Within r2SCAN, a neutral Ta vacancy (next to 12 Ta and 2 W) in Ta5W (Cmmm) (24-atom cell, Ta-rich) is found to have a ΔE_f of 3.7 eV.

Within MACE-MPA-0 (machine-learned potential), a neutral Sc vacancy in LaScTl2Se4 (P2/m) (32-atom cell, from the pure elements) is found to have a ΔE_f of 5.0 eV.

A neutral vacant copper site in AgAl3Cu (#107) (relative to the pure elements, supercell of 45 atoms) was studied in LDA (remark: doubtful: it includes the strain energy of another functional's geometry), where its ΔE_f equals 0.8 eV.

A neutral platinum-on-silver antisite defect (site 2 of 7) in Ag14PdPt (#38) (relative to the pure elements, supercell of 32 atoms) was studied in r2SCAN+D3(BJ)-ATM (remark: doubtful: it includes the strain energy of another functional's geometry), where its ΔE_f equals -0.2 eV.

Within r2SCAN, a neutral vacant tellurium site in Ag2GaInTe4 (#121) (relative to the pure elements, supercell of 32 atoms) is found to have a ΔE_f of 2.2 eV.

Within SevenNet-0 (machine-learned potential), a neutral vacant nickel site (next to 2 Co, 8 Cu and 2 Ni) in CoCu4Ni3 (#115) (relative to the pure elements, supercell of 32 atoms) is found to have a ΔE_f of 0.9 eV.

Within PET-OMAD-S (machine-learned potential), a neutral interstitial hydrogen atom in AlC4TaTi6 (#187) (relative to the pure elements, supercell of 48 atoms) is found to have a ΔE_f of -1.0 eV.

Within PBEsol, a neutral vacant silver site (next to 9 Ag and 3 Cu) in Ag2Al2Cu3 (#160) (relative to the pure elements, supercell of 28 atoms) is found to have a ΔE_f of 0.9 eV.

A neutral vacant palladium site in PdZn5 (#189) (36-atom cell, Pd-rich growth conditions) was studied in mBEEF (remark: doubtful: it includes the strain energy of another functional's geometry), where its ΔE_f equals 1.9 eV.

A neutral vacant lanthanum site in Ga4LaNiRh2 (#166) (relative to the pure elements, supercell of 32 atoms) was studied in PBEsol (remark: doubtful), where its ΔE_f equals 3.6 eV.

A neutral vacant cobalt site (site 2 of 3) in Al6Co5Pt (#65) (relative to the pure elements, supercell of 36 atoms) was studied in HSE06 (remark: doubtful: it includes the strain energy of another functional's geometry), where its ΔE_f equals 1.5 eV.

A neutral vacant indium site (site 1 of 6) in AlIn6P5Sb2 (#1) (relative to the pure elements, supercell of 28 atoms) was studied in r2SCAN+D3(BJ), where its ΔE_f equals 3.0 eV.

A neutral aluminum-on-phosphorus antisite defect (site 2 of 3) in AlB2InP4 (#25) (relative to the pure elements, supercell of 32 atoms) was studied in PBEsol, where its ΔE_f equals 1.1 eV.

Within rMS-RPBEl, a neutral tungsten-on-germanium antisite defect in CoGe2Si2W (#123) (relative to the pure elements, supercell of 24 atoms) (remark: doubtful: it includes the strain energy of another functional's geometry) is found to have a ΔE_f of 1.6 eV.

A neutral Ir vacancy in Zr2IrCo (R-3m) (32-atom cell, from the pure elements) was studied in GAM (remark: doubtful: it includes the strain energy of another functional's geometry), where its ΔE_f equals 3.0 eV.

Within r2SCAN+SOC, a neutral vacant hafnium site in HfNW (#156) (relative to the pure elements, supercell of 27 atoms) is found to have a ΔE_f of 2.8 eV.